Computed values

AlIn₂N₂P in I-4m2 was studied in r2SCAN meta-GGA, where its formation energy equals -0.4 eV/atom. Ti2AgAl in I4/mmm (on the lattice of Ti2CuAl) was studied in DFT (PBEsol), where its mean distance to the nearest neighbour equals 2.730 Å and its mean distance from the Ag site to its 12 nearest neighbours equals 2.749 Å.